{"compound": "Rh-Co compound RhCo8", "space_group": "#139", "method": "r²SCAN", "compression modulus [GPa]": 211}
{"compound": "hafnium titanium carbide (Hf2TiC2)", "space_group": "#12", "system": "(0 0 1) face, 11.7 Å film", "method": "r²SCAN", "surface energy σ [J/m^2]": 2.17}
{"compound": "c-Zr3N4", "space_group": "#220", "system": "Mn_{Zr}, 1 in 12", "method": "r²SCAN", "substitution energy E_sub [eV]": 4.79}
{"compound": "(1 0 0)-oriented Ni2La3N3P2 surface", "space_group": "#139", "system": "5.7 Å film", "method": "r2SCAN+rVV10", "N(E) within ~0.2 eV of EF [states/eV per atom]": 0.521}
{"compound": "calcium hafnium oxide (Ca2HfO4)", "space_group": "#55", "method": "GW (G₀W₀@r2SCAN)", "theoretical minimum direct band gap [eV]": 5.823}
{"compound": "Ag4TeO4S", "space_group": "P213", "system": "Se substituting for S, 1 in 4", "method": "PBEsol", "theoretical widest gap in the density of states around EF [eV]": 0.876, "theoretical gap between the highest occupied and lowest unoccupied levels [eV]": 0.876}
{"compound": "Na2GeO3", "space_group": "#8", "method": "HSE12", "theoretical widest gap in the density of states around EF [eV]": 5.422, "theoretical gap between the highest occupied and lowest unoccupied levels [eV]": 5.422}
{"compound": "Co-Pt compound Co2Pt7", "space_group": "#69", "method": "MEAM (force field)", "remark": "without LO-TO splitting", "highest Γ-point phonon frequency [cm-1]": 195}
{"compound": "Zn5MgSeTe5", "space_group": "#156", "system": "Au_{Mg}, 1 in 4", "method": "r²SCAN", "substitution energy E_sub [eV]": 3.44}
{"compound": "calcium manganese palladium arsenide (Ca2MnPd3As4)", "space_group": "#115", "system": "neutral Mn_{Pd} (4-fold site), 30-atom cell, from the pure elements", "method": "PBEsol", "ΔEf [eV]": 1.26}
{"compound": "(1 1 0)-oriented CsHSe surface", "space_group": "#11", "system": "10.8 Å film", "method": "r²SCAN", "CBM depth below vacuum [eV]": 1.17}
{"compound": "Sn2Mg2GeO8", "space_group": "#12", "method": "rigid-ion Morse (force field)", "remark": "without LO-TO splitting", "highest Γ-point phonon frequency [cm-1]": 811}
{"compound": "Y-Zn-In compound Y2ZnIn", "space_group": "#123", "system": "(1 1 0) face, 10.1 Å film", "method": "r²SCAN", "N(E) within ~0.2 eV of EF [states/eV per atom]": 0.878}
{"compound": "Cu3SbTe4", "space_group": "I-42m", "system": "(100) surface, 9.0 Å film", "method": "PET-OMat-S (machine-learned potential)", "surface energy σ [J/m^2]": 0.42}
{"compound": "InAl5As6", "space_group": "C2", "method": "r²SCAN", "cell length a [Å]": 12.84, "unit cell dimension b [Å]": 5.746, "c [Å]": 8.123}
{"compound": "Mo-Rh-Zn compound Mo4Rh5Zn", "space_group": "#123", "system": "(1 1 0) face, 7.7 Å film", "method": "r²SCAN", "electron work function [eV]": 4.57}
{"compound": "Cs2AgCuO4", "space_group": "Amm2", "method": "LDA", "theoretical band gap Eg [eV]": 1.00}
{"compound": "Zr5Ge4", "space_group": "P63/mcm", "system": "Nb substituting for Zr (8-fold site), 1 in 20", "method": "HSE06", "substitution energy E_sub [eV]": 0.25}
{"compound": "GaSn6Ge8C3", "space_group": "#1", "system": "middle pair", "method": "HSE06", "remark": "doubtful: it includes the strain energy of another functional's geometry", "binding energy Eb of the defect pair (negative for attraction) [eV]": -0.045}
{"compound": "Co-Pt-Cu compound CoPtCu4", "space_group": "#164", "system": "(10-10) face, 13.5 Å film", "method": "PBEsol", "N(E) within ~0.2 eV of EF [states/eV per atom]": 0.634, "spin polarization near the Fermi level [%]": -40.80, "maximum spin magnetic moment on a single atom [μ_B]": 1.643}
{"compound": "tin titanium niobium sulfide (SnTiNb2S8)", "space_group": "#5", "method": "r²SCAN", "N(E) within ~0.4 eV of EF [states/eV per atom]": 0.428}
{"compound": "La5As4Bi", "space_group": "#166", "system": "neutral V_{La} (site 1 of 3), 40-atom cell, from the pure elements", "method": "PBEsol", "ΔEf [eV]": 6.65}
{"compound": "Nb5TaAs2P4", "space_group": "#1", "system": "neutral V_{As} (site 1 of 2), 48-atom cell, from the pure elements", "method": "PBEsol", "ΔEf [eV]": 4.01}
{"compound": "HfTa3Si2", "space_group": "Fmm2", "system": "neutral Si vacancy, 36-atom cell", "method": "r²SCAN", "average outward breathing displacement of the defect's nearest neighbours [Å]": -0.044, "maximum change in position of a host atom [Å]": 0.106}